DFT results

optB88-vdW//rev-vdW-DF2 run on CCHCCH(O)CH2CH2CC adsorbed on Ir(100) (remark: the same calculation in rev-vdW-DF2 missed its lab check) finished: ΔEf (vs. CH4(g), H2O(g), H2(g)) = 7.19 eV
RPBE//rev-vdW-DF2 run on atomic N on NH-precovered Ru(10-15) (8.9 NH/nm²), periodic surface cell of 1.35 square nanometres (remark: the same calculation in rev-vdW-DF2 missed its lab check on clean surfaces; the layer rearranges into a higher form than its reference, and a lower one may exist) finished: formation energy relative to NH3(g) and H2(g) = 1.60 eV, E_ads − E_ads(clean surface), positive if weaker = 1.52 eV